DFT results

crystal & space group & system & method & remark & result \\
\hline
K$_{2}$ZnGeCl$_{6}$ & R3 & -1.5% (10-10) biaxial strain & DFT (r2SCAN) & - & energy relative to the unstrained structure 0.334 meV atom⁻¹; avg. in-plane stress (+ = tension) -0.105 GPa \\
ScTaAg$_{8}$ & P4/m & - & DFT (r2SCAN) & - & volume 17 A^3/atom \\
MgSn$_{2}$O$_{3}$ & Pmm2 & - & SevenNet-l3i5 (machine-learned potential) & - & ΔE$_{f}$ -1.5 eV atom⁻¹ \\
barium aluminum tantalate (Ba$_{2}$AlTaO$_{6}$) & P4/mmm & - & DFT (PBEsol) & - & θ$_{D}$^el 550.5 K \\
Ba$_{3}$Sc$_{4}$O$_{9}$ & R-3 & - & r2SCAN+rVV10 & - & ΔE$_{f}$ -3.6 eV atom⁻¹ \\
SrCaZn$_{2}$Cl$_{8}$ & I-4 & under +3.6% shear between [001] and [110] & DFT (PBEsol) & - & softest optical mode frequency at q = 0 (negative if unstable) 59.06 cm^-1; ⟨ε$_{∞}$⟩ 3.380; long-wavelength index of refraction (isotropic average) 1.839 \\
MnFe2ZnN & P4/mmm & +1% biaxial strain in the (110) plane & DFT (r2SCAN) & without LO-TO splitting & highest phonon wavenumber at q = 0 (without LO–TO splitting) 719 cm^-1 \\
K$_{2}$SrGeCl$_{6}$ & R3 & - & MACE-MPA-0 (machine-learned potential) & - & volume 32 A^3/atom \\
SrPdO$_{3}$ & P6$_{3}$mc & - & TPSSh & - & computed band gap 2.7 eV \\
NbMo$_{3}$ & P4/mmm & - & DFT (r2SCAN) & - & density ρ 9.757 g/cm3; mean NN distance 2.751 Å; cell parameter a 3.186 Å; c-axis lattice parameter 6.385 Å; mean bond length between the Nb site and its 8 nearest neighbours 2.781 Å \\
Zr$_{2}$Pt$_{2}$AlSb & I-42d & keeping the Zr$_{2}$Ni$_{2}$AlSb lattice & PET-OMat-S (machine-learned potential) & - & softest optical mode frequency at q = 0 (negative if unstable) 114.7 cm^-1 \\
KAgH2F4 & I422 & - & HSE06+BSE & - & binding energy E$_{b}$ of the lowest-energy direct exciton 2.266 eV; real part of the complex refractive index at 589 nm with excitonic effects 1.572 \\
RbSrH2F & P4/mmm, No. 123 & - & DFT (r2SCAN) & - & volume 22 A^3/atom \\
In2Ga2AlP5 & I-4m2 & - & HISS & - & computed band gap 2.5 eV \\
NbCu$_{3}$ & P6$_{3}$/mmc & - & hybrid DFT (HSE06) & doubtful: it includes the strain energy of another functional's geometry & ΔE$_{f}$ 0.2 eV atom⁻¹ \\
MgAcSnBr & R-3m & - & rVV10 & - & ΔE$_{f}$ -1.1 eV atom⁻¹ \\
Hf$_{4}$ZrS$_{9}$Te & P3m1 & -1.5% uniaxial strain parallel to [11-20] & SCAN+rVV10 & - & computed band gap 0.0 eV \\
Ga$_{2}$BAs$_{3}$ & I-4m2 & +3% (001) biaxial strain, out-of-plane dimension fixed & hybrid DFT (HSE06) & - & computed min. direct gap 1.155 eV \\
ScGeNO$_{2}$ & Imma & - & hybrid DFT (HSE06) & - & volume 10 A^3/atom \\
Mg$_{3}$ZnO$_{4}$ & Pm-3m & - & PBEsol+D3 & - & computed min. direct gap 3.533 eV \\
YAgSn$_{2}$S$_{4}$ & P2/m & - & DFT (PBEsol) & without LO-TO splitting & highest phonon wavenumber at q = 0 (without LO–TO splitting) 280 cm^-1 \\
magnesium carbodiimide (MgCN$_{2}$) & P6$_{3}$/mmc & - & DFT (r2SCAN) & - & softest optical mode frequency at q = 0 (negative if unstable) 38.17 cm^-1; ⟨ε$_{∞}$⟩ 3.208; long-wavelength index of refraction (isotropic average) 1.791; birefringence Δn (n$_{e}$ − n$_{o}$) 0.506 \\
MgZnS$_{2}$ & R3m & -4.5% (0001) biaxial strain & AM05 & - & energy relative to the unstrained structure 35.73 meV atom⁻¹; avg. in-plane stress (+ = tension) -6.224 GPa \\
AgCd$_{2}$TlSe$_{4}$ & I-42m & - & OFR2 & - & ΔE$_{f}$ -0.4 eV atom⁻¹ \\